First-principles data

| Crystal | Space group | Case | observed | Method | Result |
|---|---|---|---|---|---|
| Co$_{3}$Fe$_{5}$V$_{8}$Ta$_{8}$ | P422, no. 89 | - | - | r2SCAN | mean density of states in a window of roughly ±0.4 eV centred on E$_{F}$ 1.140 states/eV per atom; TaVCo–TaVFe mixing energy (P4/nbm endmembers as reference) -1.071 meV atom⁻¹ |
| YRu4P12 | Im-3 | S substituting for P, 1 in 24 | - | HISS | mean density of states in a window of roughly ±0.4 eV centred on E$_{F}$ 0.107 states/eV per atom |
| Pt$_{4}$TiSe$_{8}$Te$_{2}$ | P3m1, no. 156 | neutral point defect Cu$_\text{i}$, 45-atom simulation cell | - | rVV10 | mean density of states in a window of roughly ±0.4 eV centred on E$_{F}$ 0.424 states/eV per atom; degree of spin polarisation around E$_{F}$ 12.96 %; cell spin magnetic moment 1.024 μB; largest single-site spin moment (m$_{max}$) 0.324 μB |
| MnPtTe4 | P2/m | - | - | PBEsol | mean density of states in a window of roughly ±0.4 eV centred on E$_{F}$ 0.548 states/eV per atom; degree of spin polarisation around E$_{F}$ -33.46 %; largest single-site spin moment (m$_{max}$) 2.496 μB |
| Cu$_{2}$Ag$_{8}$Mn | C2/m, no. 12 | - | - | r2SCAN | mean density of states in a window of roughly ±0.4 eV centred on E$_{F}$ 0.292 states/eV per atom; degree of spin polarisation around E$_{F}$ -9.30 %; largest single-site spin moment (m$_{max}$) 4.413 μB |
| CuCa$_{2}$O$_{3}$ | Immm, no. 71 | point defect P$_\text{Cu}$, 1 out of 5 | - | HSEsol | mean density of states in a window of roughly ±0.4 eV centred on E$_{F}$ 0.096 states/eV per atom |
| gamma-MoC | - | point defect Bi$_\text{Mo}$, 1 out of 18 | - | PBEsol | mean density of states in a window of roughly ±0.4 eV centred on E$_{F}$ 0.273 states/eV per atom |
| awaruite (FeNi$_{3}$) | - | - | ordered moment = 2.97 μB (Cu3Au type (L1_2), for Fe, 298 K, neutron diffraction and magnetization) | PBEsol+SOC | mean density of states in a window of roughly ±0.4 eV centred on E$_{F}$ 0.910 states/eV per atom; largest single-site spin moment (m$_{max}$) 2.862 μB; largest magnitude of the atomic orbital moment μ$_{L}$ 0.055 μB |
| MoSi2-type Ti2Pd | I4/mmm | Mo substituting for Ti, 1 in 18 | - | optB86b-vdW | mean density of states in a window of roughly ±0.4 eV centred on E$_{F}$ 0.881 states/eV per atom |
| PtZr$_{2}$Si$_{2}$ | Immm, no. 71 | - | - | PBEsol | mean density of states in a window of roughly ±0.4 eV centred on E$_{F}$ 0.548 states/eV per atom |
| TiNbAlN | P-6m2 | - | - | vdW-DF2 | mean density of states in a window of roughly ±0.4 eV centred on E$_{F}$ 0.474 states/eV per atom |
| Na3B20 | P2/m | - | - | PBEsol | mean density of states in a window of roughly ±0.4 eV centred on E$_{F}$ 0.094 states/eV per atom |